Task: estimate the PBEsol on HSE06 geometries result for a vacancy of O next to a vacancy of Y in cubic Y2O3 (space group Ia-3) (charge 0, spin 1/2, on the Y site with 6 O at a mean 2.28 Å, about C1 symmetry, nucleus: Y with 6 O at 2.21 to 2.36 Å, 2.34 Å from the atom with the most spin) (remark: this charge is never the stable one; the isotropic part lacks core polarization).
Answer: isotropic part of the ⁸⁹Y hyperfine tensor 5.55 MHz and ⁸⁹Y uniaxial hyperfine constant (A∥ − a_iso)/2 0.08 MHz

Q: What does PBEsol on HSE06 geometries give for the complex formed by interstitial copper and an yttrium-for-hafnium substitution in monoclinic HfO2 (charge -1, spin 1/2, about C1 symmetry, nucleus: Y with 7 O at 2.17 to 2.33 Å, part of the defect, 3.39 Å from the atom with the most spin) (remark: hardly checked against measurements for such a metal; this charge is never the stable one; the isotropic part lacks core polarization)?
A: The isotropic part of the ⁸⁹Y hyperfine tensor is -0.13 MHz and the ⁸⁹Y uniaxial hyperfine constant (A∥ − a_iso)/2 is -0.08 MHz.

Task: estimate the DD-PBE0 on HSE06 geometries result for the complex formed by an yttrium-for-hafnium substitution and a strontium-for-hafnium substitution in ordered Hf0.5Zr0.5O2 (space group Pc, no. 7) (polar orthorhombic phase, Hf and Zr in alternate (001) planes, charge 0, spin 1/2, about C1 symmetry, nucleus: Y with 8 O at 2.11 to 2.53 Å, part of the defect, 4.35 Å from the atom with the most spin) (remark: a lower, rearranged state exists; the isotropic part lacks core polarization).
Answer: isotropic part of the ⁸⁹Y hyperfine tensor -0.42 MHz and ⁸⁹Y uniaxial hyperfine constant (A∥ − a_iso)/2 -0.32 MHz

Task: estimate the r2SCAN on HSE06 geometries result for the complex formed by an yttrium-for-zirconium substitution and an yttrium-for-zirconium substitution in zircon-type ZrSiO4 (charge -1, spin 1/2, about Cs symmetry, nucleus: Y with 8 O at 2.17 to 2.39 Å, part of the defect, 2.34 Å from the atom with the most spin) (remark: the isotropic part lacks core polarization).
Answer: isotropic part of the ⁸⁹Y hyperfine tensor 3.53 MHz and ⁸⁹Y uniaxial hyperfine constant (A∥ − a_iso)/2 0.12 MHz